Calculated properties

Crystal & Symmetry & System & Method & Result & experiment \\
\hline
Th3Hg2C & Pmmn & - & PBEsol & ω_log 8.0 meV; clean-limit London penetration depth 70 nm; ξ_clean 622 nm; product λ⟨ω²⟩ of EPC constant and mean square phonon frequency 127 meV² & - \\
TbGa3 & P63/mmc & (10-11) face & r²SCAN & surface energy 1.1 J m⁻² & - \\
La3Cu3Sb4 & I-43d & - & r²SCAN & fractional four-phonon contribution to the inverse lifetime of heat-carrying phonons at room temperature from Boltzmann transport theory at the r2SCAN level 8.4 % & - \\
HgZnTeSe & R3m & temperature: 300, mass of: Hg, mass: 112.4 & Boltzmann equation in r2SCAN+rVV10, with Hg's mass set to 112.4 & relative coherence contribution to the lattice thermal conductivity at room temperature (BTE, r2SCAN, one element's mass changed) 5.61 %; r2SCAN BTE 4ph share of heat-carrying phonon scattering at room temperature with mass substitution on one element 37.9 %; phonon MFP at 50% κ_L accumulation at room temperature from the r2SCAN BTE with the atomic mass of one element modified 11.8 nm; κ_L along a at room temperature (BTE, r2SCAN, one element's mass modified) 1.86 W/m·K; b-axis lattice thermal conductivity at room temperature (BTE, r2SCAN) with the atomic mass of one element changed 1.86 W/m·K; r²SCAN Boltzmann transport lattice thermal conductivity κ_lat along c at room temperature with an artificial mass for one element 1.34 W/m·K & - \\
TmCu3S3 & R-3 & - & r2SCAN, on the structure from HSE06 & high-frequency dielectric constant calculated with r2SCAN 8.45 & - \\
Na2CuFeO4 & P2/m & - & r2SCAN+U & ΔE_f -1.5 eV atom⁻¹ & - \\
BaBi2O6 & P-31m & - & HSE06, on the structure from r2SCAN & high-frequency dielectric constant (HSE06) 3.77 & - \\
Ge3As2Te6 & R-3m & - & r2SCAN+D4 & shear modulus μ 27 GPa; elastic modulus (E) 66 GPa & - \\
Mg2Tl & P-62m & - & the Boltzmann equation for a metal (on r2SCAN's electron-phonon coupling, with PBEsol's spin-orbit correction) & electron λ_mfp (300 K, r2SCAN, any SOC correction applied) 6.7 nm; phonon-limited electrical resistivity at room temperature (r2SCAN, including any spin-orbit correction) 26.84 μΩ cm; r2SCAN resistivity of a square wire of width 8 nm at room temperature, including any spin-orbit correction 21.3 μΩ cm; electron mean free time in the Drude model at room temperature 7.56 fs; resistivity anisotropy ρ_max/ρ_min (r2SCAN, with any spin-orbit correction) 2.96; phonon-limited resistivity at room temperature along the most conductive direction (r2SCAN, with any spin-orbit correction) 14.98 μΩ cm & - \\
Ba2SrY2Cu2PtO10 & C2/m & - & Boltzmann equation in r2SCAN+U & wave-like tunneling fraction of the lattice thermal conductivity at room temperature from the Boltzmann transport equation with r2SCAN+U 10.29 %; average frequency-normalised phonon broadening at room temperature at the r2SCAN+U level 2.0 % & - \\
orpiment (As2S3) & - & - & HSE06, with r2SCAN's spin-orbit correction & calculated energy gap of the photodiode's absorbing layer 2.72 eV & - \\
InAsSe & C2/m & temperature: 300, grain: 20 & r2SCAN+rVV10 & κ_ph ∥ c (300 K, BTE, r2SCAN) 1.12 W/m·K & - \\
Rb3AuSn4 & Pmmn & - & HSE06 & calculated E_gap 0.9 eV & - \\
Ca2PF & Pmmn & - & HSE06 & lattice thermal conductivity along the most conductive direction at room temperature from the Boltzmann transport equation with HSE06 7.04 W/m·K & - \\
Zr3GeO8 & I-42m & temperature: 300 & PBEsol & PBEsol phonon thermal conductivity in the c direction at room temperature from the Boltzmann transport equation 3.72 W/m·K & - \\
bcc Fe & Im-3m & - & r²SCAN & shear modulus μ 67 GPa; elastic modulus (E) 177 GPa & shear modulus = 80 GPa (average value for common material), Young's modulus = 200 GPa (bcc, 298 K) \\
NaMg4P3 & R-3m & - & Boltzmann equation in r2SCAN+rVV10 & proportion of κ_L due to wave-like phonon tunnelling at room temperature (Boltzmann equation, r2SCAN) 11.40 %; r2SCAN Boltzmann-transport lattice thermal conductivity anisotropy (highest/lowest direction) at room temperature 2.09; κ_lat along the lowest-conductivity axis (T = 300 K, BTE, r²SCAN) 1.63 W/m·K; mean relative spectral width of the phonon modes at room temperature from Boltzmann transport theory at the r²SCAN level 5.20 %; orientation-averaged phonon thermal conductivity at room temperature from r²SCAN Boltzmann transport calculations 2.82 W/m·K & - \\
half-Heusler TiPtSn & F-43m & - & r2SCAN+rVV10 & ΔE_f -0.9 eV atom⁻¹ & - \\
NaGaGe2O6 & C2/c & (110) surface & r²SCAN & ionization potential (IP) 8.0 eV & - \\
LaIn3S6 & P21/m & - & phonons at Γ and the response to a field (r2SCAN+rVV10) & ε_s (AMSET input) 19.5; effective polar-mode energy E_po 33 meV & - \\
TaAl5 & P6322 & (11-20) surface & r2SCAN+rVV10 & work function φ 4.2 eV & - \\
TiSn2O4 & P42/mbc & - & r2SCANh & static dielectric constant κ 73 & - \\
Y4ThN4 & I4/m & - & r²SCAN & average volume per atom 17 A^3/atom & - \\
Ba4PbBi3O12 & C2/m & - & r²SCAN & mass density 7.98 g/cc; E_hull (compound itself excluded from the hull) 5 meV/atom; cohesive energy 4.57 eV atom⁻¹; total density of states (TDOS) at E_F 0.09 per eV per atom & - \\